Calculated properties

Formula; Symmetry; Case; Functional; Calculated minimum vertical band gap [eV]; E_strain [meV per atom]; Half-trace of the in-plane stress tensor (compression negative) [GPa]
GaAlSSe2; No. 9; ε_biax = -3% in the (001) plane; DFT-HSE06; 3.258; 11.74; -2.801